First-principles data

double perovskite Ba2CaTeO6
functional: DFT (PBE)
heat of formation: -2.4 eV per atom

NaFeO3 (space group Pnma)
functional: DFT (PBE)
heat of formation: -1.2 eV per atom

tetragonal Eu2IF3 (space group P4/nmm)
functional: r²SCAN+rVV10
heat of formation: -3.6 eV per atom

tetragonal LaOs2Al2B (space group P4/mmm)
functional: DFT (r2SCAN)
heat of formation: -0.6 eV per atom

BaOs2O6 (space group Cmmm)
functional: DFT (r2SCAN)
heat of formation: -1.6 eV per atom

hexagonal Li2NbO2F (space group P6_3/mmc)
functional: DFT (PBEsol)
heat of formation: -2.6 eV per atom

triclinic In2AlI7 (space group P1)
functional: DFT (PBEsol)
heat of formation: -0.5 eV per atom

monoclinic LaLuF6 (space group C2)
functional: DFT (r2SCAN)
heat of formation: -4.4 eV per atom

trigonal SrCd2Sb2 (space group P-3m1)
functional: DFT (PBE)
heat of formation: -0.5 eV per atom

olivine-type Mg2SiSe4, NM calculation
functional: HSEsol
heat of formation: -1.1 eV per atom

rhombohedral Li7BaCa (space group R-3m)
functional: DFT (r2SCAN)
heat of formation: 0.0 eV per atom

cubic Na3TiPt4 (space group I-43m)
functional: DFT (r2SCAN)
heat of formation: -0.2 eV per atom